Compound  Case  Functional  Remark  Lowest eigenvalue of the elastic dipole tensor in charge state -1, with the Fermi level at the VBM (positive for lattice expansion) [eV]  Elastic dipole tensor, middle principal component, q = -1, E<sub>F</sub> at VBM, positive if the defect expands the lattice [eV]  Largest elastic dipole eigenvalue at charge -1, Fermi energy at the valence-band maximum (positive if the lattice expands) [eV]
wurtzite aluminium nitride  Zn–vacancy complex (Zn<sub>Al</sub>–V<sub>Al</sub>), most stable geometry for each charge state  r²SCAN  the spin is unsure; not checked against measurements  3.1  13.1  13.5